Simulation summary

With r2SCAN+U, we obtain for Mn16SnSi15O48 (10-1) (P1) a surface formation energy of 0.88 J/m^2. Calculations on ZnIn2Se4 (I-4) with hybrid DFT (HSE06) yield a calculated direct gap Eg^dir of 1.96 eV, a ρ of 5.22 g cm⁻³ and a signed distance to the hull of all other phases (positive above) of -19 meV/atom. Experiment gives it a smallest direct gap of 1.82 eV (thiogallate, 300 K, optical) and a density of 5.44 g/cm³ (defect chalcopyrite).